Q: What does VASP (PBE) give for the NV⁻ center in 3C-SiC with C at a back site under (+0.2, −1.8, 0)% strain?
A: The zero-field splitting parameter D is 2090 MHz, the rhombic zero-field splitting parameter E is 374 MHz, the Fermi contact hyperfine coupling a of ¹³C at C1 is 43.3 MHz and the dipolar hf parameter b (¹³C, C1) is 28.6 MHz.

Task: estimate the VASP (HSE06) result for NV (charge state −1, side C ×2, back Sn) in zinc-blende SiC under an applied strain of (+2, +0.6, 0)%.
Answer: zero-field splitting parameter D 365.3 MHz, rhombic zero-field splitting parameter E 1240 MHz and Fermi contact hyperfine coupling a of ¹³C at C1 65.0 MHz